VB (space group P2₁/m)
functional: revTPSS
density of states within about 0.4 eV of the Fermi level: 0.323 states/eV per atom

Ta₂W₂Ru (space group I4/mmm), neutral Ru_Ta, 25-atom host supercell
functional: rMS-RPBEl
density of states within about 0.4 eV of the Fermi level: 0.655 states/eV per atom

TiPtSi (space group P6₃mc), neutral Pt_Si, 36-atom host supercell
functional: DFT (r2SCAN)
density of states within about 0.4 eV of the Fermi level: 0.412 states/eV per atom

Ba₂Pt₃AuGa₄ (space group P4̄m2)
functional: rMS-RPBEl
density of states within about 0.4 eV of the Fermi level: 0.538 states/eV per atom

Nb₂WAlC₂ (space group P6₃mc), neutral Al_W, 48-atom host supercell
functional: optB88-vdW
density of states within about 0.4 eV of the Fermi level: 0.369 states/eV per atom

Ba2Mg4Sn3Sb (space group P-4m2), Ge substituting for Sb, 1 in 4
functional: rev-vdW-DF2
remark: doubtful
density of states within about 0.4 eV of the Fermi level: 0.250 states/eV per atom

In₂GaP₂As (space group P3̄m1)
functional: BEEF-vdW
density of states within about 0.4 eV of the Fermi level: 0.495 states/eV per atom

AuCuSi (space group F4̄3m), neutral Oᵢ, 24-atom host supercell
functional: DFT (r2SCAN)
density of states within about 0.4 eV of the Fermi level: 0.320 states/eV per atom

LaIr₂Al₃ (space group P6/mmm)
functional: r2SCAN-L
density of states within about 0.4 eV of the Fermi level: 0.583 states/eV per atom

Ca2Fe2P2CN (space group Imma)
functional: DFT (r2SCAN)
density of states within about 0.4 eV of the Fermi level: 0.264 states/eV per atom
spin polarisation near the Fermi level: -2.12 %
largest spin moment on one atom: 1.868 μB
energy of mixing from CaFePN and CaFePC in the P4/nmm structure: -16.03 meV/atom

Sc₅GeS₅ (space group C2/m)
functional: DFT (LDA)
density of states within about 0.4 eV of the Fermi level: 0.227 states/eV per atom

HfZr₂O (space group Pnna), neutral Vac_O, 32-atom host supercell
functional: r2SCAN+D3(BJ)
density of states within about 0.4 eV of the Fermi level: 0.545 states/eV per atom

AuSn₃Sb (space group P2₁/c)
functional: DFT (PBEsol)
density of states within about 0.4 eV of the Fermi level: 0.441 states/eV per atom

La2Ni3P4 (space group P-4m2), neutral La vacancy, 36-atom cell
functional: r2SCAN+rVV10
density of states within about 0.4 eV of the Fermi level: 0.468 states/eV per atom

D022 TaPd3 (space group I4/mmm), Sc substituting for Ta, 20% Sc
functional: DFT (r2SCAN)
density of states within about 0.4 eV of the Fermi level: 0.373 states/eV per atom

BaNi₄Ga₆ (space group P6̄m2), neutral Vac_Ga (11-fold site), 33-atom host supercell
functional: r2SCAN+rVV10
density of states within about 0.4 eV of the Fermi level: 0.450 states/eV per atom

orthorhombic SrCuO₂, Cd_Cu, site fraction 1/8
functional: optB88-vdW
density of states within about 0.4 eV of the Fermi level: 0.216 states/eV per atom

Zr4Ru7Si6 (space group Im-3m), neutral Ru vacancy (12-fold site), 34-atom cell
functional: hybrid DFT (HSE06)
density of states within about 0.4 eV of the Fermi level: 0.351 states/eV per atom

hexagonal ZrO (space group P-62m), Pt substituting for Zr (6-fold site), 1 in 27
functional: hybrid DFT (HSE06)
density of states within about 0.4 eV of the Fermi level: 0.174 states/eV per atom

Cu₂ZnGeS₂Te₂ (space group Fmm2), neutral Zn_Te, 32-atom host supercell
functional: r2SCAN+SOC
density of states within about 0.4 eV of the Fermi level: 0.141 states/eV per atom

ScZr₃Ru₄ (space group R3̄m), Nb_Sc, site fraction 1/4
functional: DFT (PBEsol)
density of states within about 0.4 eV of the Fermi level: 0.321 states/eV per atom

SbP (space group P1̄)
functional: r2SCAN-L
density of states within about 0.4 eV of the Fermi level: 0.203 states/eV per atom

ScZr₃S (space group Pm3̄m)
functional: SCAN
density of states within about 0.4 eV of the Fermi level: 0.857 states/eV per atom

Sc₃Te₄ (space group Cmmm)
functional: DFT (r2SCAN)
density of states within about 0.4 eV of the Fermi level: 0.415 states/eV per atom

Au₄Cu₂ZrPbTe₈ (space group Amm2)
functional: GAM
density of states within about 0.4 eV of the Fermi level: 0.560 states/eV per atom

BaV2P2 (space group I4/mmm), C substituting for P, 1 in 10
functional: DFT (r2SCAN)
density of states within about 0.4 eV of the Fermi level: 0.636 states/eV per atom

Ti₅MoC₄Si₂ (space group P3m1), Ge_Si (next to 3 Mo and 3 Ti), site fraction 1/8
functional: MS1
density of states within about 0.4 eV of the Fermi level: 0.304 states/eV per atom

Cs₂IrBr₅ (space group P4/mmm)
functional: DFT (r2SCAN)
density of states within about 0.4 eV of the Fermi level: 0.610 states/eV per atom
spin polarisation near the Fermi level: -26.19 %
largest spin moment on one atom: 0.321 μB

Sc3P (space group Pnma), neutral Sc vacancy (14-fold site), 32-atom cell
functional: DFT (PBEsol)
density of states within about 0.4 eV of the Fermi level: 1.162 states/eV per atom

TaFeGe (space group P6₃mc)
functional: SOGGA
density of states within about 0.4 eV of the Fermi level: 0.736 states/eV per atom
spin polarisation near the Fermi level: -39.31 %
largest spin moment on one atom: 0.917 μB

TiCoAl (space group I4mm), neutral Vac_Ti, 27-atom host supercell
functional: DFT (r2SCAN)
density of states within about 0.4 eV of the Fermi level: 0.813 states/eV per atom

MnAu₂Al (space group P4/mmm), neutral Vac_Au, 32-atom host supercell
functional: r2SCAN+rVV10
remark: not the ground state
density of states within about 0.4 eV of the Fermi level: 0.389 states/eV per atom
spin polarisation near the Fermi level: -24.06 %
net spin moment of the cell: 33.92 μB
largest spin moment on one atom: 4.260 μB